Simulation summary

Crystal & Case & Theory & Remark & Result \\
\hline
the gas-phase dissociative electron attachment e⁻ + BiMe3 → BiMe2 + CH3⁻ & - & CCSD(T)//ωB97X-D3(BJ) & not checked against measurements & minimum energy thermochemically required for the reaction at 0 K 2.09 eV \\
wurtzite GaN co-doped with Mg on 4.17% of cation sites and O on 4.17% of anion sites & stress-free, Ga46Mg2N46O2 SQS supercell, one configuration & PBEsol & the same calculation in r2SCAN+rVV10 missed its lab check & high-frequency relative permittivity ε∞ perpendicular to c 5.76; ε∞ parallel to c 5.93 \\
carbon substituting for oxygen near the interface of amorphous Al2O3 on amorphous InGaZnO4 & at a depth of 1.2 Å in amorphous InGaZnO4 from interface 1 & HISS & one site in one model; a metastable level in HSE06; the glass itself may hold the carrier; includes a wider rearrangement of the stack; the same calculation in HSE06 missed its lab check & (+3/+2) charge transition level above the VBM of amorphous InGaZnO4 3.36 eV; (+2/+1) charge transition level above the VBM of amorphous InGaZnO4 3.03 eV; (+1/0) charge transition level above the VBM of amorphous InGaZnO4 3.43 eV \\
amorphous In-Zn oxide (In:Zn = 1:2) & In atom (with a share of the trapped electrons; neighbours O at 2.22, 2.22, 2.35 and 2.43 Å; nearest metal Zn at 2.69 Å; 1.93 Å from the defect) at an O vacancy holding one H (charge -1; as H on metal; the missing O was bonded to 1 In and 3 Zn; nearest metals In at 1.9 Å, Zn at 1.9 Å, Zn at 2.3 Å, Zn at 2.4 Å and Zn at 3.6 Å) & LAK on r²SCAN geometries & such values missed their lab check, which had only other elements; a learned potential made the glass; it may ionize in a larger cell; metals trap two of the electrons, and in HSE06 such forms are almost never as stable as charge +1 & ¹¹⁵In nuclear quadrupole coupling constant (C_Q) -294 MHz; quadrupolar asymmetry 0.74 \\
trivalent Si center back-bonded to two Si atoms and one O atom near the Si(001)/HfO2 interface & 0.5 Å into the silicon from its upper (001) interface with HfO2 (interface 1) & HSE06 & one site in one model; this method failed its lab check & effective correlation energy U for defect charge q = 0 0.73 eV \\
amorphous phase of In-Ga-Zn-O with 4:1:1 cation stoichiometry & In atom (bonded to 5 O; to 6 O without the defect; 4.00 Å from the defect) at an O vacancy (charge +2; the missing O was bonded to 2 In and 1 Ga; nearest metals In at 2.1 Å, In at 2.2 Å, Ga at 2.2 Å, In at 3.2 Å and In at 3.9 Å) & r²SCAN & such values missed their lab check, which had only other elements; a learned potential made the glass & ¹¹⁵In nuclear quadrupole coupling constant (C_Q) 152 MHz; quadrupolar asymmetry 0.28 \\
pair of neutral Ca and Xe atoms in vacuum & energetically lowest electronic state obtained & scalar-relativistic r²SCAN & - & ε_HOMO(R = 0.6 Å) -4.20 eV; ε_HOMO(R = 0.7 Å) -4.50 eV; ε_HOMO(R = 0.8 Å) -5.11 eV; ε_HOMO(R = 0.9 Å) -3.41 eV; ε_HOMO(R = 1 Å) -2.34 eV; ε_HOMO(R = 1.1 Å) -3.42 eV \\
O/Ru(0001) at a coverage of 4.0 atoms/nm² & recoil ejection of O from the surface, individual trajectory of oxygen recoiling perpendicularly outward from the very top of the slab, initial kinetic energy 6.472 eV, 3 O–Ru bonds to the surface, 0 K, 0.76 nm² cell & r²SCAN molecular dynamics & - & force pulling the O atom back toward the surface at 6.33 fs 4.51 eV/Å; force pulling the O atom back toward the surface at 14.24 fs 4.44 eV/Å; force pulling the O atom back toward the surface at 25.95 fs 1.76 eV/Å; force pulling the O atom back toward the surface at 40.03 fs 1.03 eV/Å; force pulling the O atom back toward the surface at 64.03 fs 0.45 eV/Å \\